Computed values

| compound | space group | system | functional | remark | top zone-centre optical mode [1/cm] |
|---|---|---|---|---|---|
| sodium tellurate(VI) | I-42m | - | DFT (r2SCAN) | without LO-TO splitting | 799 |
| Ta2Pb | I4/mmm | - | DFT (PBEsol) | without LO-TO splitting | 162 |
| CoNiZnSn | F-43m | - | DFT (PBEsol) | without LO-TO splitting | 218 |
| KHg2BSe2S2 | Pmn21 | - | SevenNet-l3i5 (machine-learned potential) | without LO-TO splitting | 592 |
| Ni2WCu | P4/mmm | - | PET-OMAD-S (machine-learned potential) | without LO-TO splitting | 266 |
| Cd2Zn3S2Te3 | R3m | +2.4% biaxial strain in the (0001) plane, other dimensions held | hybrid DFT (HSE06) | without LO-TO splitting | 301 |
| HgZnS2 | Pna21 | - | DFT (r2SCAN) | without LO-TO splitting | 323 |
| Sr2Sc2O5 | C2/m | - | DFT (r2SCAN) | without LO-TO splitting | 575 |